Computed values

Calculations on Ge2SbScS5 [P3m1] with rev-vdW-DF2 yield a crystallographic density D_x of 4.076 g/cm^3, an average nearest-neighbour interatomic distance of 2.627 Å, a cell parameter a of 3.808 Å, a c-axis lattice parameter of 15.32 Å and an avg. NN distance at the Sc site (6 neighbors) of 2.620 Å.
Calculations on the silver bismuth oxide AgBiO₂ [R3̄m] with PET-OMat-S (machine-learned potential) yield an atomic volume of 18.9 Å³/atom.
With GW (G0W0@LDA), we obtain for Ga2PAs [P3m1] a calculated band gap of 1.40 eV. Measurements on GaP0.5As0.5 (alloy, F-43m) find a band gap of 2.05 eV.
With GGA-PBEsol, we obtain for the lead calcium vanadium oxide PbCaV₂O₆ [P4/mmm] a near-Fermi-level density of states (DOS, window half-width ≈ 0.2 eV) of 0.330 states/eV per atom and a near-E_F spin polarization of 9.66 %.
With LDA, we obtain for Pd₂CoAl intermetallic [P3m1] (2.5 GPa) a magnetic moment of 0.30 μB per atom.
With rev-vdW-DF2, we obtain for MnOF [Pnma] (-1.5% biaxial strain in the (100) plane, other dimensions held) a near-Fermi-level density of states (DOS, window half-width ≈ 0.4 eV) of 0.216 states/eV per atom, a near-E_F spin polarization of 97.69 %, a largest atomic spin magnetic moment of 3.697 μB, a strain energy of 5.560 meV per atom and a mean biaxial stress (tension positive) of -4.693 GPa.
Calculations on Pb2Ge5C [P3m1] (on the lattice of Sn2Ge5C) with GGA-PBEsol yield an average nearest-neighbour interatomic distance of 2.378 Å and a mean radius of the first coordination shell around the lead site of 2.565 Å.
With PBE+U, we obtain for the lithium vanadium fluoride LiVF₅ [C2/c] a largest atomic spin magnetic moment of 0.990 μB.